Simulation summary

PBE run on GaCo₂Ge₂ (space group P3̄m1) finished: density ρ = 7.91 g/cc, decomposition energy ΔEd (compound minus competing phases) = 14 meV atom⁻¹, cohesive energy (E_coh) = 4.22 eV per atom, density of states at the Fermi level = 0.32 per eV per atom
r2SCAN run on chalcopyrite CuBSe₂ (space group I4̄2d) finished: density ρ = 5.71 g/cc, decomposition energy ΔEd (compound minus competing phases) = 42 meV atom⁻¹, cohesive energy (E_coh) = 3.97 eV per atom
r2SCAN run on LuNiB4 (space group Cmmm) finished: density ρ = 8.34 g/cc, decomposition energy ΔEd (compound minus competing phases) = 5 meV atom⁻¹, cohesive energy (E_coh) = 6.22 eV per atom, density of states at the Fermi level = 0.32 per eV per atom
r2SCAN run on Hf2Pb2S (space group P-3m1) finished: density ρ = 10.89 g/cc, decomposition energy ΔEd (compound minus competing phases) = 171 meV atom⁻¹, cohesive energy (E_coh) = 4.83 eV per atom, density of states at the Fermi level = 0.39 per eV per atom
r2SCAN run on ZrMg (space group Pm3̄m) finished: density ρ = 4.40 g/cc, density of states at the Fermi level = 0.485 per eV per atom
r2SCAN run on RuGe (space group Pm-3m) finished: density ρ = 10.58 g/cc, decomposition energy ΔEd (compound minus competing phases) = 59 meV atom⁻¹, cohesive energy (E_coh) = 5.29 eV per atom, density of states at the Fermi level = 0.20 per eV per atom
r2SCAN run on potassium heptafluoroprotactinate(V) (space group C2/c) finished: density ρ = 4.81 g/cc, decomposition energy ΔEd (compound minus competing phases) = -28 meV atom⁻¹, cohesive energy (E_coh) = 5.19 eV per atom
r2SCAN run on Ba₂Rb₂Te₃ (space group I2₁3) finished: density ρ = 4.64 g/cc, decomposition energy ΔEd (compound minus competing phases) = 51 meV atom⁻¹, cohesive energy (E_coh) = 3.45 eV per atom
r2SCAN run on Nb₇TiB₈S₈ (space group R3m) finished: density ρ = 4.98 g/cc, cohesive energy (E_coh) = 6.18 eV per atom, density of states at the Fermi level = 0.19 per eV per atom
r2SCAN run on Al₄LaSr (space group Immm) finished: density ρ = 3.45 g/cc, cohesive energy (E_coh) = 3.72 eV per atom, density of states at the Fermi level = 0.533 per eV per atom
optB86b-vdW run on thorium oxide selenide (space group P4/nmm) finished: density ρ = 9.51 g/cc [experimental value: density 9.61 g/cm³ (PbFCl type, directly measured density)]
r2SCAN run on LaPtGe2 (space group Immm) finished: density ρ = 9.53 g/cc, decomposition energy ΔEd (compound minus competing phases) = 20 meV atom⁻¹, cohesive energy (E_coh) = 5.33 eV per atom, density of states at the Fermi level = 0.31 per eV per atom
PBE run on BiPbLa₃Ba (space group P4/nmm) finished: density ρ = 7.11 g/cc, decomposition energy ΔEd (compound minus competing phases) = 44 meV atom⁻¹, cohesive energy (E_coh) = 3.95 eV per atom, density of states at the Fermi level = 1.00 per eV per atom
PBE run on In₂YNaBr₆ (space group P2₁/c) finished: density ρ = 3.95 g/cc, decomposition energy ΔEd (compound minus competing phases) = -4 meV atom⁻¹, cohesive energy (E_coh) = 3.18 eV per atom
r2SCAN run on gamma-trizinc bis(orthophosphate) finished: density ρ = 4.02 g/cc, decomposition energy ΔEd (compound minus competing phases) = -17 meV atom⁻¹, cohesive energy (E_coh) = 4.71 eV per atom [experimental value: Zn3(PO4)2 (phase not stated): density 3.83 g/cm³]
rev-vdW-DF2 run on LiOH·H2O (space group C2/m) finished: density ρ = 1.52 g/cc, decomposition energy ΔEd (compound minus competing phases) = -20 meV atom⁻¹ [experimental value: density 1.51 g/cm³ (monoclinic)]
r2SCAN+rVV10 run on Ta2Se2S (space group R3m) finished: density ρ = 9.59 g/cc, decomposition energy ΔEd (compound minus competing phases) = -77 meV atom⁻¹, cohesive energy (E_coh) = 6.10 eV per atom, density of states at the Fermi level = 0.19 per eV per atom
r2SCAN run on SnPd₂Y (space group Fm3̄m) finished: density ρ = 9.07 g/cc, decomposition energy ΔEd (compound minus competing phases) = 27 meV atom⁻¹, cohesive energy (E_coh) = 4.78 eV per atom, density of states at the Fermi level = 0.46 per eV per atom
r2SCAN run on Ga₄NiPa₂Sb₂ (space group I4/mmm) finished: density ρ = 8.92 g/cc, decomposition energy ΔEd (compound minus competing phases) = 60 meV atom⁻¹, cohesive energy (E_coh) = 4.21 eV per atom, density of states at the Fermi level = 0.66 per eV per atom
r2SCAN run on NiCo₃B₄ (space group Pm) finished: density ρ = 7.56 g/cc, decomposition energy ΔEd (compound minus competing phases) = 1 meV atom⁻¹, cohesive energy (E_coh) = 5.73 eV per atom, density of states at the Fermi level = 0.37 per eV per atom
r2SCAN+rVV10 run on Cu(NH3)Cl (space group I213) finished: density ρ = 2.73 g/cc, decomposition energy ΔEd (compound minus competing phases) = 50 meV atom⁻¹, cohesive energy (E_coh) = 3.41 eV per atom
r2SCAN run on PbNi₂Y₅ (space group I4/mcm) finished: density ρ = 6.40 g/cc, cohesive energy (E_coh) = 4.50 eV per atom
r2SCAN run on TaCaSbO₆ (space group P312) finished: density ρ = 6.04 g/cc, decomposition energy ΔEd (compound minus competing phases) = 63 meV atom⁻¹, cohesive energy (E_coh) = 5.91 eV per atom
r2SCAN+U run on CrFeK₄O₈ (space group P2₁/m) finished: density ρ = 2.84 g/cc, decomposition energy ΔEd (compound minus competing phases) = 36 meV atom⁻¹